{"formula": "Au2AsPS8", "sg": "C2", "xc": "vdW-DF2", "CBM effective mass [m_e]": 1.04}
{"formula": "RbK3Tl2I6", "sg": "C2", "xc": "DFT (LDA)", "remark": "doubtful", "CBM effective mass [m_e]": 0.36}
{"formula": "K3RbBeP2", "sg": "R3m", "xc": "DFT (LDA)", "CBM effective mass [m_e]": 0.29}
{"formula": "LaNaOS", "sg": "P4/nmm", "xc": "BLYP", "CBM effective mass [m_e]": 0.54}
{"formula": "Au2HgSiS2Se2", "sg": "C2", "xc": "rev-vdW-DF2", "CBM effective mass [m_e]": 0.43}
{"formula": "Pb2Se3S", "sg": "Pm", "xc": "DFT (PBEsol)", "CBM effective mass [m_e]": 0.49}
{"formula": "FrNa2AsTe4", "sg": "I-42m", "xc": "DFT (PBEsol)", "remark": "doubtful: the gap is so narrow that the bands may be inverted", "CBM effective mass [m_e]": 0.52}
{"formula": "CsBrCl2", "sg": "R-3m", "xc": "TASK", "remark": "doubtful", "CBM effective mass [m_e]": 1.53}